First-principles data

According to LDA, SnPtSe4 (space group C2/m) has a density of states within about 0.2 eV of the Fermi level of 0.125 states/eV per atom.
According to HSE06@PBE, the (010) surface of HgZn5Te6 (space group Cm) (19.5 Å film) has a computed smallest direct gap of 1.877 eV.
According to SevenNet-0 (machine-learned potential), the (010) surface of SnSi2Ge3 (space group Imm2) (12.3 Å film, hydrogen-capped) has a surface energy relative to the bulk and H2 molecules of 0.063 J/m².
At the HSE06 level, a freestanding sheet of GeSb2Se2Te2 (space group R3m) (layer number N = 1) (remark: doubtful: the gap is so narrow that the bands may be crossed or inverted) shows a computed band gap of 0.1 eV.
According to PBEsol, a neutral vacant aluminum site (VAl) (site 3 of 3) in Ga3Al3AsSb5 (space group P1) (24-atom supercell, referenced to the pure elements) (remark: doubtful: it includes the strain energy of another functional's geometry) has a defect formation energy of 1.5 eV.
According to PET-OMat-S (machine-learned potential), a neutral silicon-on-nickel antisite (SiNi) in fluorite-type NiSi2 (24-atom supercell, Si-rich conditions) has a defect formation energy of 2.3 eV.
According to PBE, TiWAl4 (space group Amm2) has a lattice constant a of 4.049 Å, a lattice constant b of 3.853 Å, a lattice constant c of 11.96 Å, a density of 6.046 g/cm³, a mean distance to the nearest neighbour of 2.689 Å and a shortest distance between two atoms of 2.673 Å.
At the LAK level, sulfur-site arsenic (AsS) (next to 3 Sn) in ZrSn3S8 (space group R-3m) (1/16 substitution) shows a computed widest gap near the Fermi level of 0.835 eV and a computed gap between filled and empty levels of 0.000 eV.